First-principles data

* ZnCo$_{3}$Br$_{8}$, sheet: PET-OMat-S (machine-learned potential) (remark: doubtful: the cell and its end members may not have kept one structure) alloy formation energy referenced to the corresponding CoBr$_{2}$ and ZnBr$_{2}$ sheets -0.070 meV/atom
* HfPtSSe$_{3}$ in #6, sheet, 2-layer stack: PBE+D3(BJ) (remark: doubtful) electron effective mass 0.52 m_0
* Y2Sc2InN5 in C2/m, neutral Sc-on-Y antisite, 30-atom cell, from the pure elements: MACE-MPA-0 (machine-learned potential) defect formation energy -0.41 eV
* rock-salt InN in Fm-3m, (001) surface, 16.3 Å film: PBE near-Fermi-level density of states (DOS, window half-width ≈ 0.2 eV) 0.044 states/eV per atom
* W$_{3}$Ru$_{3}$Al$_{2}$Si in #174: PET-OMat-S (machine-learned potential) G$_{VRH}$ 52.97 GPa, Young's modulus (Voigt–Reuss–Hill average) 146.9 GPa, highest Γ-point phonon frequency of the simulation cell 442.5 cm-1
* TaMoAs$_{4}$ in #1: PET-OMAD-S (machine-learned potential) average volume per atom 17.1 Å³/atom
* (11-20)-oriented GaAl$_{2}$Sb$_{3}$ surface in #156, film thickness 4.3 Å: PBE E$_{vac}$ − E$_{CBM}$ 3.47 eV
* ordered Sn$_{0.2}$Si$_{0.8}$C in #160, Sn$_{\mathrm{Si}}^{0}$ (site 3 of 4), pure-element reservoirs, 30-atom supercell: PBE+D3(BJ) (remark: doubtful: it includes the strain energy of another functional's geometry) defect formation energy 2.07 eV